Computed values

HSE06+D3(BJ) predicts that a sheet of InGaSe2 (-0.8% uniaxial strain in its plane, at right angles to a shortest lattice vector) has a calculated smallest direct gap of 2.374 eV. PET-OMat-S (machine-learned potential) predicts that Zn5HgTe6 [P3m1, No. 156] has a lowest optical phonon at the zone centre (negative if imaginary) of 19.93 cm⁻¹. DFT (PBEsol) gives Ge2N2O [Cc, No. 9] (-0.5% uniaxial strain along [010]) a longest distance from Ge to its first shell of neighbours of 1.859 Å. GW (G₀W₀@PBEsol) predicts that Sn3Si5 [P-43m, No. 215] (+2.4% uniaxial strain along [111]) has a calculated band gap of 0.6 eV. DFT (r2SCAN) gives CsCl-type CuZr (+1% uniaxial strain along [110], other dimensions held) a mean distance to the nearest neighbour of 2.819 Å, a shortest distance from Zr to its first shell of neighbours of 2.819 Å and a longest distance from Zr to its first shell of neighbours of 2.838 Å. MACE-MPA-0 (machine-learned potential) predicts that a sheet of NbSe2 (niobium diselenide) (+0.75% biaxial strain in its plane) has an energy relative to the unstrained cell of 1.110 meV/atom and a mean in-plane stress, positive in tension of 0.668 N/m. PBE+D3(BJ) predicts that rock-salt lanthanum arsenide [Fm-3m, No. 225] (+1.5% uniaxial strain along [110]) has a lowest optical phonon at the zone centre (negative if imaginary) of 123.5 cm⁻¹. DFT (PBEsol) gives PtCu [P-6m2, No. 187] (remark: doubtful: it includes the strain energy of another functional's geometry) an energy relative to the Cmmm structure of -53.41 meV/atom. DFT (PBEsol) gives BaCa3O4 [C2/m, No. 12] (-2.25% biaxial strain in the (010) plane) a longest distance from Ba to its first shell of neighbours of 2.627 Å and a strain normal to the (010) plane of 1.559 %. DFT (PBE) predicts that Tl5RbCl5Br [Pmmm, No. 47] (-2.4% biaxial strain in the (001) plane) has a volume of 35 Å³/atom. DFT (PBEsol) gives WC-type hafnium monosulfide a lowest optical phonon at the zone centre (negative if imaginary) of 314.2 cm⁻¹. DFT (r2SCAN) gives antifluorite lithium telluride (at 6 GPa) a static permittivity of 7.